Simulation summary

We ran rVV10 on a free-standing 2D crystal of MgSn4ZnO6 (Cm) (1 layer) and found that its formation energy is -1.4 eV/atom.